Simulation summary

Calculations on YPtSn in Pnma with DFT (r2SCAN) yield a net magnetic moment μ of 0.00 μB per atom. With r2SCAN+U, we obtain for CaSmNiFeO6 in R3 (remark: 4f moments left out) a net magnetic moment μ of 0.50 μB per atom. With r2SCAN+rVV10, we obtain for Ta2O5 in P-3c1 a net magnetic moment μ of 0.00 μB per atom. Calculations on BaLaO2 in P-3m1 with DFT (r2SCAN) yield a net magnetic moment μ of 0.00 μB per atom. Calculations on Ti3Sb4 in C2/m with r2SCAN+rVV10 yield a net magnetic moment μ of 0.00 μB per atom. Calculations on Ge2S3F2 in C2/c with r2SCAN+rVV10 yield a net magnetic moment μ of 0.00 μB per atom. With r2SCAN+rVV10, we obtain for AgSc2O2(PO4) in P21/c a net magnetic moment μ of 0.00 μB per atom. Calculations on Li2Ti2VN5 in P2_1/c with DFT (r2SCAN) yield a net magnetic moment μ of 0.00 μB per atom. With r2SCAN+rVV10, we obtain for Pb2PoS in P6_3/mmc a net magnetic moment μ of 0.00 μB per atom. With r2SCAN+rVV10, we obtain for Ba4P2S in I-42d a net magnetic moment μ of 0.00 μB per atom. Calculations on Ti5Ge in P2_1/m with DFT (r2SCAN) yield a net magnetic moment μ of 0.00 μB per atom. Calculations on BiCuMnGeO6 in Pnma with r2SCAN+U yield a net magnetic moment μ of 0.00 μB per atom. With r2SCAN+U, we obtain for Cu2Ni2O5 in C2/m a net magnetic moment μ of 0.22 μB per atom. Calculations on NiPd6Sn in Fm-3m with DFT (PBEsol) yield a net magnetic moment μ of 0.13 μB per atom. With DFT (r2SCAN), we obtain for CuSc3O5 in P3m1 a net magnetic moment μ of 0.00 μB per atom. With DFT (r2SCAN), we obtain for SrInRuO5 in P2_1/c a net magnetic moment μ of 0.00 μB per atom. With r2SCAN+rVV10, we obtain for PtInS4 in P2_1/m a net magnetic moment μ of 0.00 μB per atom. Calculations on CuHgPCl in I4_1/amd with r2SCAN+rVV10 yield a net magnetic moment μ of 0.00 μB per atom. With r2SCAN+U, we obtain for MgW2O6 in C2/c a net magnetic moment μ of 0.22 μB per atom. With r2SCAN+rVV10, we obtain for Fe3Zn3As4 in Pmmn a net magnetic moment μ of 0.00 μB per atom. Calculations on PdTe2 in Fd-3m with DFT (r2SCAN) yield a net magnetic moment μ of 0.00 μB per atom. With DFT (r2SCAN), we obtain for CuW2O6 in Immm a net magnetic moment μ of 0.00 μB per atom. With DFT (r2SCAN), we obtain for ordered Cd0.4Zn0.6O in P3m1 a net magnetic moment μ of 0.01 μB per atom. With r2SCAN+rVV10, we obtain for PtTiTe2 in P3m1 a net magnetic moment μ of 0.00 μB per atom. Calculations on MgZrCo4 in F-43m with DFT (PBEsol) yield a net magnetic moment μ of 0.53 μB per atom. Calculations on Ga2B in I4/mmm with DFT (r2SCAN) yield a net magnetic moment μ of 0.00 μB per atom. With DFT (r2SCAN), we obtain for Ag2PdAl in P2/m a net magnetic moment μ of 0.00 μB per atom. With DFT (r2SCAN), we obtain for MgRu2O5 in C2/c a net magnetic moment μ of 0.00 μB per atom. With r2SCAN+rVV10, we obtain for PtSb2S4 in P-1 a net magnetic moment μ of 0.00 μB per atom. Calculations on Bi4GeSe4 in P-3m1 with r2SCAN+D4 yield a net magnetic moment μ of 0.00 μB per atom. With DFT (PBEsol), we obtain for FeNi6B3 in P63mc (remark: the magnetic order is undecided) a net magnetic moment μ of 0.20 μB per atom. Calculations on Fe2O(O2)2 in I422 with r2SCAN+U yield a net magnetic moment μ of 0.00 μB per atom.